Compound & Space group & Functional & Result \\
\hline
Li4Ni3Sn3Sb2O16 & Cm & r²SCAN+U & spin-spiral stabilization energy relative to the most stable collinear configuration 0.3 meV per magnetic atom \\
CuMg2V2O8 & P21/c & r²SCAN+U & spin-spiral stabilization energy relative to the most stable collinear configuration 0.0 meV per magnetic atom; deviation from collinearity of the nearest mutually rotated spins in the spin spiral 0.00 degrees; spin rotation per unit length along the spiral propagation direction 0 ° per nm \\
Ruddlesden–Popper Sr$_3$V$_2$O$_7$ & - & r²SCAN+U & spin-spiral stabilization energy relative to the most stable collinear configuration 0.0 meV per magnetic atom; share of the cost of twisting the spins removed by exchange frustration 100 %; deviation from collinearity of the nearest mutually rotated spins in the spin spiral 0.00 degrees; spin rotation per unit length along the spiral propagation direction 0 ° per nm \\
triclinic NbV$_2$O$_6$ & P1, No. 1 & r²SCAN+U & spin-spiral stabilization energy relative to the most stable collinear configuration 0.0 meV per magnetic atom; share of the cost of twisting the spins removed by exchange frustration 5 %; deviation from collinearity of the nearest mutually rotated spins in the spin spiral 0.00 degrees; spin rotation per unit length along the spiral propagation direction 0 ° per nm \\